Computed values

a-InGaZnO₄ (low density, 5.24 g/cc), O atom (neighbours Ga at 1.85 Å (which has 4 O), Zn at 1.93 Å (4 O), In at 2.17 Å (6 O); 3.27 Å from the defect) at an O vacancy (charge 0; the missing O was bonded to 1 Ga and 2 Zn; nearest metals Ga at 1.6 Å, Zn at 1.7 Å, Zn at 2.1 Å, Zn at 2.9 Å and Ga at 3.0 Å) by LAK ΔSCF on r²SCAN geometries (remark: not checked against measurements; a learned potential made the glass; includes a lasting rearrangement of the glass) => core-level O 1s binding-energy shift (relative to its element's mean in the defect-free film) -0.05 eV